- SrFe2O4 (#12): r2SCAN net magnetic moment 0.00 μB per atom
- Th3Pd5-type Er3Si5: r2SCAN (remark: 4f moments left out) net magnetic moment 0.00 μB per atom
- Bi2InSe4Cl (#12): r²SCAN+rVV10 net magnetic moment 0.00 μB per atom
- Na3CdNi4O8 (C2/m): r2SCAN (remark: the magnetic order is undecided) net magnetic moment 0.01 μB per atom
- ZrVO3(PO4) (R3m): r²SCAN+U net magnetic moment 0.00 μB per atom
- CsScSn2S6 (P63/mcm): PBE net magnetic moment 0.00 μB per atom
- Ca2AuN (#63): r²SCAN+rVV10 net magnetic moment 0.00 μB per atom
- MgHf5OsRh4 (#160): PBE net magnetic moment 0.00 μB per atom
- CsBiTe2 (#166): r²SCAN+rVV10 net magnetic moment 0.00 μB per atom
- Li9Sm3Zn4 (#123): PBEsol (remark: 4f moments left out) net magnetic moment 0.00 μB per atom
- ZrTaNbB4 (#44): PBE net magnetic moment 0.00 μB per atom
- Cs3TeBr (#63): r²SCAN+rVV10 net magnetic moment 0.00 μB per atom